{"formula": "H₂KO₂P", "sg": "C2/c, #15", "case": "neutral H vacancy (V_H), supercell of 24 atoms", "xc": "DFT-LDA", "total spin magnetic moment of the cell [μB]": 1}
{"formula": "beta-GaS", "sg": "P6₃/mmc, #194", "case": "substitutional Mn impurity at the Ga site (Mn_Ga), 1/16 substitution", "xc": "r2SCAN+rVV10", "total spin magnetic moment of the cell [μB]": 4, "maximum site-projected spin moment [μB]": 3.935}
{"formula": "La4N2O3", "sg": "C2/m", "case": "neutral La vacancy (6-fold site), 45-atom cell", "xc": "r2SCAN meta-GGA", "total spin magnetic moment of the cell [μB]": 3}
{"formula": "As₂ClCu₂F₉", "sg": "P1, #1", "case": "two dopants in close proximity", "xc": "TM", "remark": "not the ground state; doubtful: the moment doesn't fit the electron count, so bands are partly filled on this k-mesh", "total spin magnetic moment of the cell [μB]": 2.951, "maximum site-projected spin moment [μB]": 0.753}
{"formula": "wadsleyite (Mg₂O₄Si)", "case": "substitutional Mo impurity at the Mg site (Mo_Mg) (site 2 of 3), 1/16 substitution", "xc": "r2SCAN meta-GGA", "total spin magnetic moment of the cell [μB]": 2}
{"formula": "monoclinic MoO₄Rb₂", "case": "substitutional Cl impurity at the O site (Cl_O) (site 1 of 3), 1/16 substitution", "xc": "DFT (PBEsol)", "remark": "doubtful: it relaxed to a cell whose proportions differ from the given one's by over 8%", "total spin magnetic moment of the cell [μB]": 1, "maximum site-projected spin moment [μB]": 0.621}
{"formula": "Ag₂BiCl₆Li", "sg": "R3, #146", "case": "neutral Ag vacancy (V_Ag) (site 2 of 2), supercell of 30 atoms", "xc": "mBEEF", "total spin magnetic moment of the cell [μB]": 1, "maximum site-projected spin moment [μB]": 0.155}
{"formula": "AgPS₄", "sg": "P1̄, #2", "case": "neutral Ag vacancy (V_Ag) (site 2 of 2), supercell of 36 atoms", "xc": "DFT-LDA", "total spin magnetic moment of the cell [μB]": 0.999, "maximum site-projected spin moment [μB]": 0.343}
{"formula": "Ba₂CeO₆Pt", "sg": "Fm3̄m, #225", "case": "neutral Ce vacancy (V_Ce), supercell of 40 atoms", "xc": "r2SCAN meta-GGA", "remark": "doubtful", "total spin magnetic moment of the cell [μB]": 4}
{"formula": "zinc-blende InAs", "sg": "F-43m", "case": "Si substituting for As, 1 in 16", "xc": "r2SCAN meta-GGA", "remark": "doubtful", "total spin magnetic moment of the cell [μB]": 0.203, "maximum site-projected spin moment [μB]": 0.014}
{"formula": "Cd₄MgO₈Zn₃", "sg": "P3m1, #156", "case": "neutral Zn vacancy (V_Zn) (site 1 of 3), supercell of 48 atoms", "xc": "HSE06 hybrid DFT", "total spin magnetic moment of the cell [μB]": 2, "maximum site-projected spin moment [μB]": 0.694}
{"formula": "Mg3CdSn2O8", "sg": "C2/m", "case": "neutral Sn vacancy, 28-atom cell", "xc": "PBEsol+SOC", "total spin magnetic moment of the cell [μB]": 3.996, "maximum site-projected spin moment [μB]": 0.597, "maximum absolute local orbital moment [μB]": 0.016}
{"formula": "Ruddlesden-Popper O₄Sr₂Ti", "case": "substitutional Ru impurity at the Ti site (Ru_Ti), 1/5 substitution", "xc": "r2SCAN meta-GGA", "total spin magnetic moment of the cell [μB]": 2, "maximum site-projected spin moment [μB]": 1.438}
{"formula": "Cs₃Cu₂P₂Rb", "sg": "Pm, #6", "case": "substitutional Si impurity at the P site (Si_P) (10-fold site), 1/8 substitution", "xc": "DFT-LDA", "total spin magnetic moment of the cell [μB]": 0.974, "maximum site-projected spin moment [μB]": 0.507}
{"formula": "Mn₂S₄Sn", "sg": "Cmmm, #65", "case": "substitutional Br impurity at the S site (Br_S) (5-fold site), 1/16 substitution", "xc": "r2SCAN+rVV10", "remark": "doubtful", "total spin magnetic moment of the cell [μB]": 0.000, "maximum site-projected spin moment [μB]": 4.435}
{"formula": "MoO₅V", "sg": "P4/n, #85", "case": "substitutional Mg impurity at the Mo site (Mg_Mo), 1/4 substitution", "xc": "r2SCAN meta-GGA", "total spin magnetic moment of the cell [μB]": 0.000, "maximum site-projected spin moment [μB]": 0.000}
{"formula": "titanite-type CaGe₂O₅", "sg": "C2/c, #15", "case": "substitutional vanadium impurity at the Ca site, 1/4 substitution", "xc": "vdW-DF2", "total spin magnetic moment of the cell [μB]": 2.927, "maximum site-projected spin moment [μB]": 2.567}
{"formula": "fergusonite NbO₄Y", "sg": "C2/c, #15", "case": "substitutional Lu impurity at the Nb site (Lu_Nb), 1/4 substitution", "xc": "DFT (PBEsol)", "total spin magnetic moment of the cell [μB]": 2, "maximum site-projected spin moment [μB]": 0.447}
{"formula": "Co₃SiU₂", "sg": "P6₃/mmc, #194", "case": "substitutional Ni impurity at the Co site (Ni_Co), 16.7% Ni substitution", "xc": "DFT (PBEsol)", "remark": "doubtful", "total spin magnetic moment of the cell [μB]": 0.000, "maximum site-projected spin moment [μB]": 0.000}
{"formula": "Al₃CrMg₂S₈", "sg": "R3̄m, #166", "case": "neutral Mg antisite on the Al site (Mg_Al), supercell of 28 atoms", "xc": "TM", "total spin magnetic moment of the cell [μB]": 5, "maximum site-projected spin moment [μB]": 2.717}
{"formula": "BaCaCdSb₂", "sg": "Cmc2₁, #36", "case": "neutral Sb antisite on the Cd site (Sb_Cd), supercell of 30 atoms", "xc": "r2SCAN meta-GGA", "total spin magnetic moment of the cell [μB]": 1, "maximum site-projected spin moment [μB]": 0.203}
{"formula": "GaGeMn", "sg": "P4/nmm, #129", "case": "substitutional Ni impurity at the Ga site (Ni_Ga), 1/8 substitution", "xc": "r2SCAN meta-GGA", "remark": "doubtful", "total spin magnetic moment of the cell [μB]": 17.85}
{"formula": "SrSnO3", "sg": "C2221", "case": "neutral Sr vacancy (5-fold site), 40-atom cell", "xc": "DFT (PBEsol)", "total spin magnetic moment of the cell [μB]": 2, "maximum site-projected spin moment [μB]": 0.469}
{"formula": "NiPd₂Sc", "sg": "P4/mmm, #123", "case": "neutral Pd antisite on the Sc site (Pd_Sc), supercell of 32 atoms", "xc": "r2SCAN meta-GGA", "remark": "doubtful", "total spin magnetic moment of the cell [μB]": 4.693}
{"formula": "wolframite-type MoNiO₄", "case": "substitutional Bi impurity at the Mo site (Bi_Mo), 1/8 substitution", "xc": "DFT-LDA", "remark": "not the ground state", "total spin magnetic moment of the cell [μB]": 15.07, "maximum site-projected spin moment [μB]": 1.467}
{"formula": "Cs₂PdSeTe", "sg": "Cm, #8", "case": "substitutional Bi impurity at the Te site (Bi_Te), 1/7 substitution", "xc": "vdW-DF2", "total spin magnetic moment of the cell [μB]": 1, "maximum site-projected spin moment [μB]": 0.245}
{"formula": "MnN₄PZn₂", "sg": "Fmm2, #42", "case": "substitutional Sn impurity at the P site (Sn_P), 1/4 substitution", "xc": "DFT (PBEsol)", "remark": "doubtful", "total spin magnetic moment of the cell [μB]": 0.074, "maximum site-projected spin moment [μB]": 3.424}
{"formula": "MnAu14Ge", "sg": "Amm2", "case": "neutral Au vacancy (site 5 of 7), 32-atom cell", "xc": "DFT (PBEsol)", "remark": "doubtful", "total spin magnetic moment of the cell [μB]": 8.203}
{"formula": "Ba2FeGe2O7", "sg": "P-421m", "case": "Al substituting for Ge, 1 in 8", "xc": "r2SCAN meta-GGA", "total spin magnetic moment of the cell [μB]": 17, "maximum site-projected spin moment [μB]": 3.576}
{"formula": "B₂BaHfO₆", "sg": "R3̄, #148", "case": "substitutional Sc impurity at the Hf site (Sc_Hf), 1/4 substitution", "xc": "mBEEF", "total spin magnetic moment of the cell [μB]": 0.999, "maximum site-projected spin moment [μB]": 0.079}
{"formula": "SrCu2O3", "sg": "Cmmm", "case": "Co substituting for Cu, 12.5% Co", "xc": "sX-LDA", "total spin magnetic moment of the cell [μB]": 2, "maximum site-projected spin moment [μB]": 2.790}
{"formula": "IrTaZn₂", "sg": "F4̄3m, #216", "case": "substitutional Ni impurity at the Zn site (Ni_Zn) (next to 4 Ir and 4 Zn), 1/16 substitution", "xc": "DFT (PBEsol)", "remark": "doubtful", "total spin magnetic moment of the cell [μB]": 0.264, "maximum site-projected spin moment [μB]": 0.067}